Calculated properties

## tetragonal Zr2PdZn2 (P4/mbm)
MACE-MPA-0 (machine-learned potential) results
remark: doubtful: it relaxed to a cell whose proportions differ from the given one's by over 8%
lowest optical phonon frequency at Γ (imaginary shown as negative): -27.81 cm^-1

## (010) orthorhombic Ir2NiCu2Al5 surface (Amm2), 6.3 Å film
r2SCAN results
avg. NN distance rNN: 2.498 Å
extent of the slab's atomic coordinates along the surface normal: 4.445 Å
minimum interatomic distance: 2.422 Å

## hexagonal CuIn (P6/mmm)
r2SCAN results
theoretical bandgap: 0.00 eV

## orthorhombic In2Ga3P3S3 (Pmm2)
PET-MAD-S 1.6 (machine-learned potential) results
bulk modulus B0: 48 GPa

## rutile-type RuO2, Ag-for-Ru substitution, 1 in 8
r2SCAN results
substitutional energy: 2.96 eV

## (110) cubic NiCuAl2 surface (Fm-3m), 6.2 Å film
vdW-DF2 results
near-Fermi-level density of states (DOS, window half-width ≈ 0.2 eV): 0.390 states/eV per atom

## (110) monoclinic TiNbSi4 surface (C2/m), 10.2 Å film
HSE06 results
remark: doubtful: it includes the strain energy of another functional's geometry
surface energy γ: 1.85 J/m2

## monoclinic In3SnBi (C2/m)
r2SCAN results
remark: doubtful
near-Fermi-level density of states (DOS, window half-width ≈ 0.2 eV): 0.433 states/eV per atom

## (10-10) trigonal Ga6P5As surface (P31m), 5.8 Å film
HSE06 results
theoretical smallest direct gap: 2.131 eV

## monoclinic Sc2PtSn (P21/m), neutral Pt vacancy, 32-atom cell
r2SCAN results
near-Fermi-level density of states (DOS, window half-width ≈ 0.4 eV): 0.475 states/eV per atom

## monoclinic Y8Co3CuS4 (Cm)
r2SCAN results
heat of formation: -1.20 eV per atom

## tetragonal Hf3Ru2Pd (P4/mmm)
PBEsol results
bulk modulus B0: 191 GPa

## (110) zircon-type ScAsO4 surface, 4.8 Å film
PBEsol results
EA: 4.62 eV

## cubic Cs3TeO4F (P-43m)
SevenNet-l3i5 (machine-learned potential) results
cell volume per atom: 27.5 Å³ per atom

## monoclinic NiAuBi3 (P21/m)
MACE-MPA-0 (machine-learned potential) results
heat of formation: -0.06 eV per atom

## HfZrSnS2Te3Se (Cm)
HSE06+D3(BJ) results
heat of formation: -1.00 eV per atom